Simulation summary

Q: What does TASK give for Ta2Pd (P4/nmm)?
A: The theoretical band gap is 0.0 eV.

Q: What does HSE06 hybrid DFT give for MgAlGaSe4 (P2) (superlattice, 2/2 stacking)?
A: The mean distance from Al to its 4 nearest neighbours is 2.408 Å and the mean distance from Ga to its 4 nearest neighbours is 2.432 Å.

Task: estimate the MACE-MPA-0 (machine-learned potential) result for Co2Cu3Pd3 (Pmmm) (superlattice, 1/1 stacking).
Answer: formation energy 0.1 eV per atom

Task: estimate the PET-OMat-S (machine-learned potential) result for MoRuSi (P-6m2).
Answer: formation energy -0.3 eV per atom

Task: estimate the DFT (PBEsol) result for MgCdGe2P4 (R3m) (superlattice, 2/2 stacking).
Answer: theoretical band gap 0.0 eV

Task: estimate the AM05 result for tetragonal diplatinum silicide.
Answer: density of states within about 0.4 eV of the Fermi level 0.270 states/eV per atom

Q: What does PET-MAD-S 1.6 (machine-learned potential) give for HfV2As (Cmcm)?
A: The bulk modulus is 151 GPa.

Task: estimate the DFT-LDA result for CaCdSi2O6 (P4/mmm) (2 + 2 superlattice) (remark: doubtful: it includes the strain energy of another functional's geometry).
Answer: formation energy -2.7 eV per atom

Q: What does r2SCAN meta-GGA give for ZnHgAs2P2 (C2) (superlattice, 1/1 stacking)?
A: The volume is 22 Å³ per atom.

Q: What does r2SCAN meta-GGA give for Ru2NiPt8Au (Pmm2) (superlattice, 1/1 stacking)?
A: The density of states within about 0.4 eV of the Fermi level is 1.051 states/eV per atom, the spin polarisation near the Fermi level is -1.66 % and the largest spin moment on one atom is 1.600 μB.

Task: estimate the HSE06 hybrid DFT result for AlGaS2Te (Imm2) (superlattice, 1/1 stacking).
Answer: median energy of the optical transitions 6.629 eV

Q: What does DFT-LDA give for BaPdRuSi2 (I-4m2)?
A: The volume is 20 Å³ per atom.

Task: estimate the DFT (PBEsol) result for TaVIr2 (P4/mmm) (2 + 2 superlattice).
Answer: formation energy -0.5 eV per atom

Q: What does RPA@r2SCAN give for YNiCuZn (R3m)?
A: The formation energy is -0.3 eV per atom.

Task: estimate the DFT-LDA result for Ta2Nb2C3 (R-3m) (superlattice, 2/2 stacking).
Answer: density of states within about 0.4 eV of the Fermi level 0.328 states/eV per atom

Task: estimate the HSE06 hybrid DFT result for Ag4SiGeS2Te4 (Cm) (superlattice, 1/1 stacking).
Answer: formation energy -0.2 eV per atom

Task: estimate the vdW-DF3-opt1 result for SrPt3C (P4mm) (remark: doubtful: it includes the strain energy of another functional's geometry).
Answer: formation energy -0.3 eV per atom

Task: estimate the r2SCAN meta-GGA result for BaSrAu2Si2 (P-6m2) (superlattice, 4/4 stacking).
Answer: formation energy -0.7 eV per atom

Task: estimate the r2SCAN+rVV10+SOC result for NbMoW6 (Pmmn) (2 + 2 superlattice) (remark: doubtful: it includes the strain energy of another functional's geometry).
Answer: formation energy 0.0 eV per atom

Task: estimate the HSE06 hybrid DFT result for CrMoP2 (P-3m1) (superlattice, 1/1 stacking).
Answer: transverse speed of sound in a polycrystal 5.050 km/s and elastic Debye temperature 705.8 K

Task: estimate the SG4 result for ZnSnTe2 (R-3m) (2 + 2 superlattice).
Answer: density of states within about 0.4 eV of the Fermi level 0.250 states/eV per atom

Q: What does HSE06 hybrid DFT give for ZrSnO4 (P-421m) (superlattice, 2/2 stacking)?
A: The density is 6.092 g/cm³, the mean distance to the nearest neighbour is 2.070 Å, the lattice constant a is 4.808 Å, the lattice constant c is 6.460 Å, the mean distance from Sn to its 6 nearest neighbours is 2.070 Å and the mean distance from Zr to its 6 nearest neighbours is 2.099 Å.

Q: What does WC give for Mo2RhNi (Pmmn)?
A: The density of states within about 0.4 eV of the Fermi level is 0.741 states/eV per atom.

Task: estimate the mBEEF result for CdTiAl2 (P4/mmm).
Answer: density of states within about 0.4 eV of the Fermi level 0.361 states/eV per atom